{"compound": "half-Heusler NbRuSb", "space_group": "F-43m", "method": "r2SCAN with HSE06 band edges", "p-type Fermi-level pinning energy relative to the valence band maximum [eV]": -0.03, "n-type pinning energy below the conduction band minimum [eV]": -0.40}
{"compound": "Aurivillius-phase SBT", "space_group": "No. 36", "method": "r2SCAN with HSE06 band edges", "p-type Fermi-level pinning energy relative to the valence band maximum [eV]": 1.39, "n-type pinning energy below the conduction band minimum [eV]": 0.64}
{"compound": "PdSO4", "space_group": "C2/c", "method": "r2SCAN with HSE06 band edges", "remark": "only lower bounds", "p-type Fermi-level pinning energy relative to the valence band maximum [eV]": -0.35, "n-type pinning energy below the conduction band minimum [eV]": 0.33}
{"compound": "beta-gallium(III) nitride", "method": "r2SCAN with HSE06 band edges", "p-type Fermi-level pinning energy relative to the valence band maximum [eV]": 0.06, "n-type pinning energy below the conduction band minimum [eV]": -1.53}
{"compound": "CsSeCN", "space_group": "Pnma", "method": "r2SCAN+rVV10 with HSE06 band edges", "p-type Fermi-level pinning energy relative to the valence band maximum [eV]": 1.69}
{"compound": "tetraindium triselenide (In4Se3)", "space_group": "No. 58", "method": "r2SCAN+rVV10 with HSE06 band edges", "p-type Fermi-level pinning energy relative to the valence band maximum [eV]": 0.25, "n-type pinning energy below the conduction band minimum [eV]": -0.20}
{"compound": "LaCuOS", "space_group": "P4/nmm", "method": "r2SCAN with HSE06 band edges", "p-type Fermi-level pinning energy relative to the valence band maximum [eV]": -0.33, "n-type pinning energy below the conduction band minimum [eV]": 1.93}
{"compound": "Ca4GeN4", "space_group": "No. 14", "method": "r2SCAN with HSE06 band edges", "p-type Fermi-level pinning energy relative to the valence band maximum [eV]": 0.82, "n-type pinning energy below the conduction band minimum [eV]": -0.64}
{"compound": "copper hafnium telluride (Cu2HfTe3)", "space_group": "No. 12", "method": "r2SCAN with HSE06 band edges", "p-type Fermi-level pinning energy relative to the valence band maximum [eV]": -0.72, "n-type pinning energy below the conduction band minimum [eV]": 0.22}
{"compound": "indium aluminum oxide (InAlO3)", "space_group": "No. 194", "method": "r2SCAN with HSE06 band edges", "remark": "only lower bounds", "p-type Fermi-level pinning energy relative to the valence band maximum [eV]": 0.68, "n-type pinning energy below the conduction band minimum [eV]": -0.75}
{"compound": "lanthanum scandium aluminum oxide (La2ScAlO6)", "space_group": "No. 14", "method": "r2SCAN with HSE06 band edges", "remark": "only lower bounds", "p-type Fermi-level pinning energy relative to the valence band maximum [eV]": 0.81, "n-type pinning energy below the conduction band minimum [eV]": 0.78}
{"compound": "alpha-platinum(IV) oxide", "space_group": "No. 186", "method": "r2SCAN+rVV10 with HSE06 band edges", "remark": "only lower bounds", "p-type Fermi-level pinning energy relative to the valence band maximum [eV]": -0.59, "n-type pinning energy below the conduction band minimum [eV]": -0.42}
{"compound": "chalcopyrite magnesium silicon arsenide", "method": "r2SCAN with HSE06 band edges", "p-type Fermi-level pinning energy relative to the valence band maximum [eV]": 0.02, "n-type pinning energy below the conduction band minimum [eV]": 0.07}
{"compound": "magnesium boron nitride (Mg3BN3)", "space_group": "No. 123", "method": "r2SCAN with HSE06 band edges", "remark": "only lower bounds", "p-type Fermi-level pinning energy relative to the valence band maximum [eV]": 0.09, "n-type pinning energy below the conduction band minimum [eV]": -0.68}
{"compound": "Ge3Mg2O8", "space_group": "No. 12", "method": "r2SCAN with HSE06 band edges", "p-type Fermi-level pinning energy relative to the valence band maximum [eV]": 1.76, "n-type pinning energy below the conduction band minimum [eV]": 0.77}
{"compound": "α-calcium silicon nitride", "method": "r2SCAN with HSE06 band edges", "p-type Fermi-level pinning energy relative to the valence band maximum [eV]": 0.67, "n-type pinning energy below the conduction band minimum [eV]": 1.73}
{"compound": "LAO (LaAlO3)", "space_group": "No. 63", "method": "r2SCAN with HSE06 band edges", "remark": "only lower bounds", "p-type Fermi-level pinning energy relative to the valence band maximum [eV]": 1.24, "n-type pinning energy below the conduction band minimum [eV]": 0.15}
{"compound": "delafossite copper indium oxide", "method": "r2SCAN with HSE06 band edges", "remark": "only lower bounds", "p-type Fermi-level pinning energy relative to the valence band maximum [eV]": -0.41}
{"compound": "As4GeHg2Si", "space_group": "No. 82", "method": "r2SCAN+rVV10 with HSE06 band edges", "p-type Fermi-level pinning energy relative to the valence band maximum [eV]": -0.22, "n-type pinning energy below the conduction band minimum [eV]": -0.48}
{"compound": "lanthanum palladium oxide (La2Pd2O5)", "space_group": "No. 84", "method": "r2SCAN with HSE06 band edges", "remark": "only lower bounds", "p-type Fermi-level pinning energy relative to the valence band maximum [eV]": 0.01, "n-type pinning energy below the conduction band minimum [eV]": 0.56}
{"compound": "Ca2Hf7O16", "space_group": "R-3", "method": "r2SCAN with HSE06 band edges", "remark": "only lower bounds", "p-type Fermi-level pinning energy relative to the valence band maximum [eV]": 1.51, "n-type pinning energy below the conduction band minimum [eV]": 0.87}
{"compound": "indium gallium oxide (InGaO3)", "space_group": "No. 148", "method": "r2SCAN with HSE06 band edges", "p-type Fermi-level pinning energy relative to the valence band maximum [eV]": 1.38, "n-type pinning energy below the conduction band minimum [eV]": -1.16}
{"compound": "cesium hydroxide (CsOH)", "space_group": "No. 62", "method": "r2SCAN with HSE06 band edges", "remark": "only lower bounds", "p-type Fermi-level pinning energy relative to the valence band maximum [eV]": 1.55, "n-type pinning energy below the conduction band minimum [eV]": 0.76}
{"compound": "y-yttrium pyrosilicate", "method": "r2SCAN with HSE06 band edges", "remark": "only lower bounds", "p-type Fermi-level pinning energy relative to the valence band maximum [eV]": 0.87, "n-type pinning energy below the conduction band minimum [eV]": 1.58}
{"compound": "α-Bi2O5Se", "space_group": "No. 39", "method": "r2SCAN+rVV10 with HSE06 band edges", "p-type Fermi-level pinning energy relative to the valence band maximum [eV]": 1.30}
{"compound": "ZrCuSiAs-type LaZnAsO", "space_group": "P4/nmm", "method": "r2SCAN with HSE06 band edges", "p-type Fermi-level pinning energy relative to the valence band maximum [eV]": -0.87, "n-type pinning energy below the conduction band minimum [eV]": 0.20}
{"compound": "iron arsenide (FeAs4)", "space_group": "No. 20", "method": "r2SCAN with HSE06 band edges", "p-type Fermi-level pinning energy relative to the valence band maximum [eV]": -0.42, "n-type pinning energy below the conduction band minimum [eV]": -0.03}
{"compound": "CsLiHgS2", "space_group": "Cmme", "method": "r2SCAN+rVV10 with HSE06 band edges", "p-type Fermi-level pinning energy relative to the valence band maximum [eV]": 0.79, "n-type pinning energy below the conduction band minimum [eV]": 1.27}
{"compound": "Ba3N2Sb2Sr3", "space_group": "No. 194", "method": "r2SCAN+rVV10 with HSE06 band edges", "p-type Fermi-level pinning energy relative to the valence band maximum [eV]": 0.10, "n-type pinning energy below the conduction band minimum [eV]": -0.44}
{"compound": "AlPSeZn", "space_group": "No. 160", "method": "r2SCAN with HSE06 band edges", "p-type Fermi-level pinning energy relative to the valence band maximum [eV]": 0.64, "n-type pinning energy below the conduction band minimum [eV]": 0.60}
{"compound": "CdInSbTe", "space_group": "R3m", "method": "r2SCAN+rVV10 with HSE06 band edges", "p-type Fermi-level pinning energy relative to the valence band maximum [eV]": 0.03, "n-type pinning energy below the conduction band minimum [eV]": -0.24}
{"compound": "chalcopyrite AlGaN2", "method": "r2SCAN with HSE06 band edges", "p-type Fermi-level pinning energy relative to the valence band maximum [eV]": 0.19, "n-type pinning energy below the conduction band minimum [eV]": -0.76}